First-principles data

Compound	Symmetry	System	Functional	Density of states within about 0.4 eV of the Fermi level [states/eV per atom]	Energy relative to the unstrained cell [meV/atom]	Uniaxial stress, positive in tension [GPa]
HfNb<sub>2</sub>Mo<sub>3</sub>N<sub>6</sub>	#156	uniaxial [1-100] strain of +1.5%	r²SCAN	0.389	2.583	5.547